Computed values

crystal	symmetry	system	lab value	theory	remark	result
Nb$_4$Mn$_8$AlSn$_3$	Pm$\bar{3}$m	double counting: fixed, bands: r2scan, kelvin: 600	-	r²SCAN+DMFT at 600 K with a fixed double counting, paramagnetic	-	DMFT spectral gap in the paramagnetic state 0.0 eV; largest dynamically screened local magnetic moment along a single axis in the paramagnetic phase (DMFT) 1.01 Bohr magnetons; largest DMFT instantaneous on-site magnetic moment (z component) 2.20 Bohr magnetons
TiNb$_4$Te$_2$S$_6$	Cmce	-	-	r²SCAN	-	E$_f$ -1.2 eV atom⁻¹
Ru$_{34}$SiO$_2$	P$\bar{3}$m1	-	-	r²SCAN	-	calculated density 11.66 g cm⁻³; atomization energy per atom 6.22 eV atom⁻¹; electronic DOS g(E$_F$) 0.758 per eV per atom
SrV2O4Se2	P-1	-	-	r²SCAN+U	-	average volume per atom 18 Å^3/atom
CuZnVO$_4$(011) slab	I2$_1$2$_1$2$_1$	-	-	r²SCAN+U+rVV10	-	specific surface energy 0.8 J/m²
Fr$_3$OI(211) slab	Pm$\bar{3}$m	-	-	r²SCAN	-	VBM depth below vacuum 1.6 eV
ZnBe$_2$Si$_3$N$_6$	C2	-	-	a fit to the RPA's screening (on r²SCAN's bands)	-	inverse screening radius 1.47 Å⁻¹
zinc aluminate spinel	Fd$\bar{3}$m	-	formation enthalpy = -2067 kJ/mol, or -3.06 eV/atom (cubic)	HSE06	-	E$_f$ -2.8 eV atom⁻¹
SrCrCoPdP$_3$	P2/c	-	-	r²SCAN	the magnetic order is undecided	maximum local magnetic moment 2.47 Bohr magnetons; μ$_{0M}$ 0.03 T; absolute DOS spin polarization at E$_F$ 5 %; E(lowest non-FM order) − E(FM) -44 meV per magnetic atom
Cs$_2$HgPb	I$\bar{4}$2d	-	-	r²SCAN	-	average volume per atom 48 Å^3/atom
HgInSbTe	Cmmm	-	-	r²SCAN+rVV10	-	E$_f$ -0.1 eV atom⁻¹
HgNiSe$_2$	R$\bar{3}$m	-	-	r²SCAN+rVV10	-	calculated density 8.81 g cm⁻³; energy above the lowest-energy combination of other phases 75 meV/atom; atomization energy per atom 3.02 eV atom⁻¹; electronic DOS g(E$_F$) 0.41 per eV per atom